Calculated properties

We ran r2SCAN+rVV10//rev-vdW-DF2 on star-C4 adsorbed on Al-terminated RuAl(100) (star-C4: three bare carbon atoms around a fourth) (remark: the same calculation in rev-vdW-DF2 missed its lab check; some starts fell apart, so it may be short-lived) and found that its E$_{f}$ (vs. CH$_{4}$(g), H$_{2}$(g)) is 11.06 eV.
When the cell's unreacted Si-H bonds (4, held in place) around the step O-H* + Hf(NEtMe)4 → O-Hf(NEtMe)3* + HNEtMe on dimerized Si(100)-(2×1) slab with one Si–OH and one Si–H bond per dimer (all Si–OH on the same side of the row) (1.2 nm² surface cell) is calculated with PBEsol Born charges (remark: not checked against measurements; the product may have lower forms; rough, from few k-points), the ΣI_IR of their stretches (after the step, E ∥ surface normal) is 46 km/mol.
We ran LDA on perovskite SrTiO3 with 1 Bi for Sr and 1 Li for Sr in 4 formula units (lowest arrangement found, stress-free, space group Pm, pseudocubic axes a ≤ b ≤ c, single domain at 0 K and fixed strain) (remark: the same calculation in r2SCAN+rVV10 missed its lab check; the cell is polar, so this may be a frozen ferroelectric's response; omits the quantum motion that keeps real SrTiO3 non-polar) and found that its static relative permittivity ε$_{r}$ (lowest principal value) is 38.2, its middle principal value of the diagonalised static permittivity tensor is 97.9 and its maximum static dielectric eigenvalue ε$_{max}$ is 98.1.
When a surface Al atom (bonded to 3 O, and to Cl of the adsorbate; 0.2 Å above the adsorbate-free surface's top heavy atom; one of 2 alike) beside intact adsorbed Si2Cl6 on bare α-Al2O3(0001) (coverage 0.73 per nm²) is calculated with r2SCAN ΔSCF on r2SCAN+rVV10 geometries (remark: its lab check passed, but had no case like this; its calibration, in a metal, may not carry over; at best metastable, as a reacted form is lower), the E$_{B}$(Al 2p3/2) (adsorbate-free surface E$_{vac}$ = 0, calibrated to one experimental line) is 78.84 eV.
When the gas-phase reaction TaHCl4 → TaHCl3 + Cl is calculated with PBE0-D3(BJ), the Ta-Cl bond distance to the departing ligand in the reactant complex is 2.290 angstrom, the summed Wiberg-Mayer bond order to the departing ligand is 1.01, the relaxed stretching force constant of the bond being broken is 252 N/m, the Bader fragment charge of the leaving ligand before dissociation is -0.54 e and the D$_{e}$ (frozen fragment geometries) is 460 kJ/mol.
When the etch step *GaCl + HCl(g) → *GaCl-Cl + H (on 1 N) (HCl splitting its H-Cl bond; once the site has reacted with 1 HCl) on clean GaN(10$\bar{1}$0) (cell area 0.99 nm²) is calculated with rev-vdW-DF2//r2SCAN+rVV10 (remark: not checked against measurements), the initial-state adsorption energy E$_{ad}$ (negative for binding) is -0.72 eV.
When a Ga atom (with a share of the trapped electrons; neighbours O at 1.82, 1.90 and 1.93 Å; nearest metal In at 2.72 Å; 1.63 Å from the defect) at an O vacancy (charge 0; the missing O was bonded to 2 In and 1 Ga; nearest metals Ga at 1.6 Å, In at 1.7 Å, In at 2.5 Å, In at 3.5 Å and In at 3.5 Å) in amorphous InGaZnO$_{4}$ generated with a cooling rate of 270 K/ps is calculated with r2SCAN ΔSCF (remark: not checked against measurements; a learned potential made the glass), the gallium 2p core-level binding energy minus its mean value in the film without defects is -0.43 eV.
We ran RPBE on r2SCAN geometries on Ti migration by the vacancy mechanism in CoSi2 (space group Fm-3m) (on Co's site, paired with a vacancy of Co) (remark: the same calculation in r2SCAN missed its lab check; an upper bound) and found that its activation energy for diffusion with a frozen-in vacancy concentration is 1.12 eV.